Task: estimate the LAK + Landauer transport result for the Σ9 (221)[1-10] symmetric tilt grain boundary in fluorite CoSi2 with C at the Si site (GB solute coverage = 0.79 atoms nm⁻²) (remark: the same calculation in r2SCAN missed its lab check on pure metals' clean boundaries; may not be converged).
Answer: solute-induced increase in specific grain boundary resistance 0.42 fΩ m², areal resistance 2.48 fΩ m², average electron reflection coefficient 66.6 % and area-normalized Landauer conductance 0.2690 ×10¹⁵ S/m²

Q: What does HSE06 (relaxed in HSE06) give for the H_i defect in amorphous In-Ga-Sn-Zn oxide (In:Ga:Sn:Zn = 2:1:1:2) (E_F at the CBM, referenced to ½H2) (remark: a learned potential made the glass; the activation energy is too high, to judge by measurements on In-Ga-Zn oxides)?
A: The standard deviation over samples of the minimum E_form plus long-range migration barrier, charge state +1 is 0.12 eV.

Task: estimate the r2SCAN meta-GGA result for an extra Pb atom in organosilicate glass (SiCOH) with CH2 as a quarter of its bridges (net charge 0, mean of per-cell minimum-energy sites) (remark: the glass is a bond-switching model).
Answer: Bader charge on the Pb atom 0.90 e and net magnetic moment (spin) 0.0 μB

Task: estimate the HSE06 (relaxed in HSE06) result for interstitial O in a non-crystalline In-Ga-Zn mixed oxide (In:Ga:Zn = 1:2:1 by moles of metal) (remark: a learned potential made the glass; not checked against measurements, and a related check on crystals missed).
Answer: site-to-site variation (standard deviation) of the -1/-2 defect level 0.23 eV and site-to-site standard deviation of the charge transition level ε(-1/-2) relative to the VBM 0.29 eV

Task: estimate the DD-PBE0 on HSE06 geometries result for gold on a lattice site neighboring sulfur on a lattice site (AuSi–SSi) in diamond cubic Si (space group Fd-3m) (charge +1, spin 1, about C3v symmetry, nucleus: Si with 4 Si at 2.34 to 2.36 Å, 3.85 Å from the atom with the most spin, mean of 6 alike) (remark: the ground state is unsure; the isotropic part lacks core polarization).
Answer: isotropic part of the ²⁹Si hyperfine tensor -7.69 MHz and ²⁹Si dipolar hyperfine coupling T (A∥ = a_iso + 2T) -2.14 MHz

Task: estimate the r2SCAN on r2SCAN+rVV10 geometries result for a free-standing (110)-cut membrane of rutile-structured GeO2 (P42/mnm) comprising 6 cationic layers (unpassivated slab, 2×1 in-plane supercell, 1 Hf in place of Ge per 36 Å², dopants in the outermost cation plane) (remark: not checked against measurements).
Answer: solution energy (taking up monoclinic HfO2 and giving off rutile GeO2) 1.314 eV per Hf and Δ(E_vac,near − E_vac,far) on doping (faces near to and far from the dopants) -0.24 eV

Q: What does binary-encounter-Bethe (BEB) theory on G0W0 levels//ωB97X-D3(BJ) give for gaseous AsMe2(NHMe) (name: dimethyl(methylamino)arsine) (remark: not checked against measurements)?
A: The electron collisional ionisation rate coefficient in a Maxwellian plasma with kT_e = 2 eV is 6.1e-16 m³/s, the electron collisional ionisation rate coefficient in a Maxwellian plasma with kT_e = 3 eV is 4.2e-15 m³/s, the electron collisional ionisation rate coefficient in a Maxwellian plasma with kT_e = 5 eV is 2.5e-14 m³/s and the electron collisional ionisation rate coefficient in a Maxwellian plasma with kT_e = 10 eV is 1.2e-13 m³/s.

Q: What does r2SCAN meta-GGA give for a Ga atom (bonded to 5 O at 1.87 to 1.98 Å) in amorphous phase of In-Ga-Zn-O with 1:4:1 cation stoichiometry (non-defective cell, melt-quench realization 4) (remark: such values missed their lab check; a learned potential made the glass)?
A: The nuclear quadrupole coupling constant C_Q of ⁷¹Ga is 9.4 MHz and the quadrupole asymmetry parameter η is 0.34.